Calculated properties

crystal; symmetry; case; method; remark; result
TiBa2S2Te2; I4/mmm; -; r²SCAN; -; density of states within about 0.2 eV of the Fermi energy 0.140 states/eV per atom
InCuAg; I4mm; -; GGA-PBEsol; -; bulk modulus B_0 103 GPa
Ir3Ti2Ca; P4/mmm; -; r²SCAN; -; density of states within about 0.2 eV of the Fermi energy 0.493 states/eV per atom
WAg2Se4; I-42m; -; LDA; -; lowest zone-center optical phonon frequency (negative if imaginary) 48.85 cm-1
HfZnMgO4; Cm; -; GGA-PBEsol; -; "polycrystalline longitudinal sound velocity 5.947 km/s; polycrystalline shear wave velocity 2.962 km/s; elastic Debye temperature θ_D 422.8 K"
TaHfLuO6; P42nm; -; MACE-MPA-0+D3(BJ) (machine-learned potential); -; "polycrystalline shear modulus in the Voigt-Reuss-Hill approximation 90.07 GPa; VRH Young's modulus 235.8 GPa; single-crystal elastic constant C11 259.8 GPa; single-crystal elastic constant C12 190.4 GPa; single-crystal elastic constant C13 137.3 GPa; single-crystal elastic constant C33 418.4 GPa"
Mn3HgS2Te2; R3m; using the HgZn3S2Te2 cell parameters; GGA-PBEsol; without LO-TO splitting; highest-frequency Γ mode without LO–TO splitting 323 cm-1
AcSr2NaTe2Se2; P2/m; +3% axial strain in the [010] direction; r²SCAN; without LO-TO splitting; highest-frequency Γ mode without LO–TO splitting 168 cm-1